Computed values

1. Li2SeO4 in P4122: HSE computed band gap Eg 3.97 eV
2. vanadium zinc nitride V2ZnN in P63/mmc, (10-10) face, thickness t = 5.0 Å: AM05 average DOS within approximately ±0.2 eV of the Fermi level 0.900 states/eV per atom